Simulation summary

tetragonal CuIr<sub>3</sub> in P4/mmm, no. 123, neutral iridium antisite on the copper site, supercell of 32 atoms; r²SCAN; average outward breathing displacement of the defect's nearest neighbours 0.006 Å; largest displacement of a host atom 0.025 Å
tetragonal GaMgSrGe<sub>2</sub> in I-4m2, no. 119, neutral magnesium antisite on the gallium site, supercell of 25 atoms; r²SCAN; average outward breathing displacement of the defect's nearest neighbours 0.036 Å; largest displacement of a host atom 0.051 Å
Rh2CuAl in P4/mmm, neutral Cu-on-Rh antisite, 32-atom cell; r²SCAN; average outward breathing displacement of the defect's nearest neighbours -0.007 Å; largest displacement of a host atom 0.047 Å
trigonal Al<sub>2</sub>InPSb<sub>2</sub> in P3m1, no. 156, neutral aluminum antisite on the phosphorus site, supercell of 54 atoms; r²SCAN; average outward breathing displacement of the defect's nearest neighbours 0.037 Å; largest displacement of a host atom 0.138 Å
orthorhombic IrTaSi in Pnma, no. 62, neutral iridium antisite on the silicon site, supercell of 24 atoms; r²SCAN; average outward breathing displacement of the defect's nearest neighbours 0.019 Å; largest displacement of a host atom 0.143 Å
hexagonal ZnNi<sub>6</sub>Ta in P-6m2, no. 187, neutral nickel-site vacancy (site 1 of 2), supercell of 24 atoms; r²SCAN; average outward breathing displacement of the defect's nearest neighbours -0.021 Å; largest displacement of a host atom 0.117 Å
monoclinic Ti<sub>6</sub>C<sub>5</sub>F in C2/m, no. 12, neutral carbon-site vacancy (site 3 of 3), supercell of 36 atoms; r²SCAN; average outward breathing displacement of the defect's nearest neighbours 0.101 Å; largest displacement of a host atom 0.128 Å
AgI in P63mc, neutral Ag vacancy (site 2 of 2), 32-atom cell; r2SCAN+D3(BJ); average outward breathing displacement of the defect's nearest neighbours -0.100 Å; largest displacement of a host atom 0.163 Å
Ca4La in R-3m, neutral Ca vacancy (next to 9 Ca and 3 La), 35-atom cell; r²SCAN; average outward breathing displacement of the defect's nearest neighbours -0.026 Å; largest displacement of a host atom 0.255 Å
tetragonal Er<sub>2</sub>Ba<sub>3</sub>O<sub>5</sub>Cl<sub>2</sub> in I4/mmm, no. 139, neutral oxygen-site vacancy (6-fold site), supercell of 24 atoms; PBEsol; average outward breathing displacement of the defect's nearest neighbours -0.050 Å; largest displacement of a host atom 0.056 Å
tetragonal Cs<sub>2</sub>N<sub>3</sub>Br in P4/mbm, no. 127, neutral nitrogen-site vacancy (2-fold site), supercell of 24 atoms; r²SCAN; average outward breathing displacement of the defect's nearest neighbours -0.590 Å; largest displacement of a host atom 0.590 Å
BaAg12 in C2/m, neutral Ag vacancy (site 1 of 3), 26-atom cell; r²SCAN; average outward breathing displacement of the defect's nearest neighbours -0.053 Å; largest displacement of a host atom 0.118 Å
triclinic Ga<sub>2</sub>AgLa<sub>8</sub> in P-1, no. 2, neutral gallium-site vacancy, supercell of 33 atoms; PBEsol; average outward breathing displacement of the defect's nearest neighbours -0.065 Å; largest displacement of a host atom 0.961 Å
cubic NbCa<sub>6</sub>O<sub>8</sub> in Fm-3m, no. 225, neutral calcium-site vacancy, supercell of 30 atoms; r²SCAN; average outward breathing displacement of the defect's nearest neighbours 0.112 Å; largest displacement of a host atom 0.150 Å
monoclinic Pt<sub>7</sub>Nb in C2/m, no. 12, neutral platinum-site vacancy (next to 1 Nb and 11 Pt), supercell of 32 atoms; r²SCAN; average outward breathing displacement of the defect's nearest neighbours -0.043 Å; largest displacement of a host atom 0.062 Å
cubic Sn<sub>2</sub>Pd<sub>3</sub>S<sub>2</sub> in I2<sub>1</sub>3, no. 199, neutral tin antisite on the sulfur site, supercell of 28 atoms; r²SCAN; average outward breathing displacement of the defect's nearest neighbours -0.021 Å; largest displacement of a host atom 0.313 Å
trigonal In<sub>3</sub>Pd<sub>4</sub>Mg<sub>2</sub> in P-3m1, no. 164, neutral magnesium antisite on the palladium site (8-fold site), supercell of 36 atoms; r²SCAN; average outward breathing displacement of the defect's nearest neighbours 0.139 Å; largest displacement of a host atom 0.449 Å
orthorhombic Pt<sub>3</sub>MnO<sub>6</sub> in Cmmm, no. 65, neutral oxygen-site vacancy (3-fold site), supercell of 30 atoms; r²SCAN (remark: not the ground state); average outward breathing displacement of the defect's nearest neighbours -0.178 Å; largest displacement of a host atom 0.270 Å
ZrRhNiIn in F-43m, neutral Zr vacancy, 32-atom cell; r²SCAN; average outward breathing displacement of the defect's nearest neighbours 0.057 Å; largest displacement of a host atom 0.088 Å
Sc5Rh6Ga in Immm, neutral Sc vacancy (site 3 of 3), 24-atom cell; r²SCAN; average outward breathing displacement of the defect's nearest neighbours 0.068 Å; largest displacement of a host atom 0.145 Å
monoclinic VTa<sub>2</sub>TiSi<sub>8</sub> in C2, no. 5, neutral silicon-site vacancy (next to 2 Si, 4 Ta and 2 V), supercell of 36 atoms; r²SCAN; average outward breathing displacement of the defect's nearest neighbours -0.083 Å; largest displacement of a host atom 0.476 Å
monoclinic Sn<sub>3</sub>Ge<sub>5</sub>Si<sub>4</sub> in Cm, no. 8, neutral germanium-site vacancy (site 3 of 5), supercell of 36 atoms; r²SCAN; average outward breathing displacement of the defect's nearest neighbours -0.492 Å; largest displacement of a host atom 2.075 Å
Hg3Zn2Te5 in Cm, neutral Te vacancy (site 1 of 5), 30-atom cell; r²SCAN; average outward breathing displacement of the defect's nearest neighbours 0.054 Å; largest displacement of a host atom 2.010 Å
Sc3Ru2In3 in P31m, neutral In-on-Sc antisite, 24-atom cell; r²SCAN; average outward breathing displacement of the defect's nearest neighbours 0.013 Å; largest displacement of a host atom 0.057 Å
rhombohedral Al<sub>2</sub>PtSr in R-3m, no. 166, neutral strontium-site vacancy, supercell of 32 atoms; r²SCAN; average outward breathing displacement of the defect's nearest neighbours 0.026 Å; largest displacement of a host atom 0.221 Å
trigonal Mo<sub>2</sub>FeCsO<sub>8</sub> in P-3m1, no. 164, neutral molybdenum-site vacancy, supercell of 36 atoms; PBEsol (remark: not the ground state); average outward breathing displacement of the defect's nearest neighbours -0.525 Å; largest displacement of a host atom 2.064 Å
tetragonal IrFeO<sub>4</sub> in I4<sub>1</sub>md, no. 109, neutral iron-site vacancy, supercell of 24 atoms; PBEsol; average outward breathing displacement of the defect's nearest neighbours 0.146 Å; largest displacement of a host atom 0.232 Å
monoclinic Ga<sub>7</sub>P<sub>4</sub>As<sub>2</sub>Sb in Cm, no. 8, neutral phosphorus-site vacancy (site 2 of 4), supercell of 42 atoms; r²SCAN; average outward breathing displacement of the defect's nearest neighbours -0.558 Å; largest displacement of a host atom 2.314 Å
tetragonal Ga<sub>4</sub>In<sub>4</sub>Mg in I4/mmm, no. 139, neutral indium antisite on the gallium site, supercell of 27 atoms; r²SCAN; average outward breathing displacement of the defect's nearest neighbours 0.054 Å; largest displacement of a host atom 0.644 Å
MgLa2TiO6 in C2/m, neutral Mg-on-La antisite, 30-atom cell; HSE06; average outward breathing displacement of the defect's nearest neighbours -0.286 Å; largest displacement of a host atom 0.373 Å
tetragonal Cu<sub>3</sub>NiPd<sub>4</sub> in P4/mmm, no. 123, neutral copper-site vacancy (site 3 of 3), supercell of 32 atoms; r²SCAN; average outward breathing displacement of the defect's nearest neighbours -0.054 Å; largest displacement of a host atom 0.054 Å
orthorhombic Al<sub>4</sub>CuRh<sub>3</sub> in Pmmm, no. 47, neutral aluminum-site vacancy (next to 8 Rh), supercell of 32 atoms; r²SCAN; average outward breathing displacement of the defect's nearest neighbours 0.027 Å; largest displacement of a host atom 0.071 Å